Computed values

Calculations on U2NiZnSn2 (P-6m2, hexagonal) (+2% biaxial strain in the (0001) plane) with WC yield a computed band gap of 0.00 eV.